First-principles data

* ScMg3Ag2 in P63/mmc: r²SCAN L* 77, CIELAB a* 0.00, CIE 1976 b* coordinate -10, C* (CIELAB color) 10
* YZr2RhPt2Zn3 in Amm2, No. 38: r²SCAN L* 77, CIELAB a* -1, CIE 1976 b* coordinate 2, C* (CIELAB color) 2
* intermetallic SrLaBi in P4/nmm, No. 129: r2SCAN+rVV10 L* 66, CIELAB a* 7, CIE 1976 b* coordinate -10, C* (CIELAB color) 13
* intermetallic Sc5HfNi6 in Immm, No. 71: r²SCAN L* 65, CIELAB a* 2, CIE 1976 b* coordinate -3, C* (CIELAB color) 4
* Sc3Rh2Ga9 in Immm: r²SCAN L* 80, CIELAB a* -2, CIE 1976 b* coordinate 4, C* (CIELAB color) 4
* intermetallic LaMg2AuIn in I4mm, No. 107: r²SCAN L* 82, CIELAB a* 0.00, CIE 1976 b* coordinate 6, C* (CIELAB color) 6
* scandium rhodium silicide Sc5Rh4Si6 in Immm, No. 71: r²SCAN L* 73, CIELAB a* -2, CIE 1976 b* coordinate -3, C* (CIELAB color) 3
* Sc6GeC2S3 in C2/m: r²SCAN L* 67, CIELAB a* -1, CIE 1976 b* coordinate 1, C* (CIELAB color) 2
* intermetallic Y4RuRh2 in I4/mmm, No. 139: r²SCAN L* 73, CIELAB a* 3, CIE 1976 b* coordinate -2, C* (CIELAB color) 3
* Sr2Y2Ge2O in I4/mmm, No. 139: r²SCAN L* 67, CIELAB a* 2, CIE 1976 b* coordinate -9, C* (CIELAB color) 9
* calcium palladium platinum silicide CaPdPtSi2 in I-4m2, No. 119: r²SCAN L* 81, CIELAB a* 1, CIE 1976 b* coordinate 18, C* (CIELAB color) 18
* intermetallic SrAu2In2 in I4/mmm, No. 139: r²SCAN L* 86, CIELAB a* -3, CIE 1976 b* coordinate 14, C* (CIELAB color) 14
* yttrium copper germanide Y2CuGe3 in Pmm2, No. 25: r²SCAN L* 78, CIELAB a* 1, CIE 1976 b* coordinate 4, C* (CIELAB color) 4
* intermetallic Zr2Rh2Au in P4/mbm, No. 127: r²SCAN L* 74, CIELAB a* 2, CIE 1976 b* coordinate -2, C* (CIELAB color) 3
* intermetallic Ta3Cr2Ru in P4/mmm, No. 123: r²SCAN L* 80, CIELAB a* -1, CIE 1976 b* coordinate 0.00, C* (CIELAB color) 1
* L21 Co2NbGa: r²SCAN L* 81, CIELAB a* -1, CIE 1976 b* coordinate -3, C* (CIELAB color) 3
* lanthanum silver selenide La2AgSe in Cmcm, No. 63: r2SCAN+rVV10 L* 68, CIELAB a* 4, CIE 1976 b* coordinate 5, C* (CIELAB color) 7
* intermetallic YScAg2 in P4/mmm, No. 123: r²SCAN L* 69, CIELAB a* 6, CIE 1976 b* coordinate 2, C* (CIELAB color) 6
* RuIr5Ga6 in Immm: r²SCAN L* 74, CIELAB a* 1, CIE 1976 b* coordinate 2, C* (CIELAB color) 2
* Au4Zn3 in I4/mmm: r²SCAN L* 91, CIELAB a* -1, CIE 1976 b* coordinate 9, C* (CIELAB color) 9
* intermetallic Dy2Au2Sn in P42/mnm, No. 136: r²SCAN L* 82, CIELAB a* -1, CIE 1976 b* coordinate 3, C* (CIELAB color) 3
* lanthanum iridium aluminum silicide La3IrAl3Si2 in P-62m, No. 189: r²SCAN L* 77, CIELAB a* -2, CIE 1976 b* coordinate -1, C* (CIELAB color) 2
* ScCo2SiC in Cmcm, No. 63: r²SCAN L* 76, CIELAB a* 1, CIE 1976 b* coordinate 4, C* (CIELAB color) 4
* Sr2PdSn8 in P4/mmm: r²SCAN L* 90, CIELAB a* -1, CIE 1976 b* coordinate 3, C* (CIELAB color) 3
* O3-type NaTiS2: r²SCAN L* 52, CIELAB a* -3, CIE 1976 b* coordinate -8, C* (CIELAB color) 9
* intermetallic In3Ga4Sn in Pmmn, No. 59: r²SCAN L* 94, CIELAB a* 0.00, CIE 1976 b* coordinate 0.00, C* (CIELAB color) 1
* YCd3 in Cmcm: r²SCAN L* 81, CIELAB a* 2, CIE 1976 b* coordinate 5, C* (CIELAB color) 5
* intermetallic BaPtZn in Pnma, No. 62: r²SCAN L* 76, CIELAB a* 8, CIE 1976 b* coordinate 9, C* (CIELAB color) 12
* La2Rh6GeB in Pmmn, No. 59: r²SCAN L* 78, CIELAB a* 1, CIE 1976 b* coordinate 2, C* (CIELAB color) 2
* intermetallic Mg5PdAg2 in Pbam, No. 55: r²SCAN L* 91, CIELAB a* 0.00, CIE 1976 b* coordinate 4, C* (CIELAB color) 4
* yttrium telluride YTe3 in Cmcm, No. 63: r2SCAN+rVV10 L* 73, CIELAB a* 17, CIE 1976 b* coordinate 16, C* (CIELAB color) 24
* Ba2BiSb2 in P4/mbm: r2SCAN+rVV10 L* 73, CIELAB a* 1, CIE 1976 b* coordinate 4, C* (CIELAB color) 4